{"formula": "Ga₉Zr₂Y", "sg": "P4/mmm, No. 123", "xc": "r²SCAN", "mean interband ε2 from 800 to 2500 nm": 40}